r2SCAN+rVV10 predicts that the reaction N-H* + [Cu(iPr-amd)]2 → N-Cu2(iPr-amd)* + HiPr-amd (first ligand exchange; iPr-amd = N,N'-diisopropylacetamidinato) on β-Si3N4(0001) functionalized with 6.0 NH2 and 6.0 NH per square nanometer (1.50 nm² surface cell) (remark: this method missed its lab check on barriers; crowded by its periodic images) has an E(TS) − E(adsorbed reactants) of 0.89 eV, an E(TS) − E(separated reactants) of -0.46 eV and a reverse activation energy relative to the adsorbed products of 0.22 eV.
rev-vdW-DF2 predicts that the reaction Rh(EtCp)(chd)* → Rh(chd)* + (EtCp)* on Rh(211) precovered with 1.1 (EtCp) per nm² (1.78 nm² cell, chd: 1,3-cyclohexadiene) (remark: this method missed its lab check on clean surfaces' barriers; DFT didn't follow the whole path) has a transition-state energy relative to the gas-phase reactant of -3.13 eV.